Computed values

r²SCAN gives the AgCuIn6(110) surface (C2/m) (7.8 Å film) a density of states within about 0.2 eV of the Fermi level of 0.397 states/eV per atom. GGA-PBE gives the (110) surface of RuNiGe2 (P4/mmm) (4.3 Å film) a density of states within about 0.2 eV of the Fermi level of 0.650 states/eV per atom. GGA-PBE predicts that the (100) surface of VCrPt4 (C2/m) (12.6 Å film) (remark: not the ground state) has a density of states within about 0.2 eV of the Fermi level of 0.952 states/eV per atom, a spin polarisation near the Fermi level of 20.29 % and a largest spin moment on one atom of 2.993 μB. vdW-DF predicts that the Li4MgHg2Ge(11-20) surface (R3m) (4.6 Å film) has a density of states within about 0.2 eV of the Fermi level of 0.345 states/eV per atom. DFT-LDA predicts that CuSi2P3 (P3m1) has a density of states within about 0.2 eV of the Fermi level of 0.343 states/eV per atom. DFT-LDA predicts that a (010) film of WMo2 (about 9 Å thick ({110} on the underlying cubic axes), with Ta for the outermost Mo) has a density of states within about 0.2 eV of the Fermi level of 0.670 states/eV per atom. GGA-PBE predicts that LiFeAs (P4/nmm) has a density of states within about 0.2 eV of the Fermi level of 0.588 states/eV per atom, a spin polarisation near the Fermi level of -47.65 % and a largest spin moment on one atom of 0.382 μB. DFT-LDA gives the Sc2BC2(110) surface (I4/mmm) (4.7 Å film) a density of states within about 0.2 eV of the Fermi level of 0.496 states/eV per atom.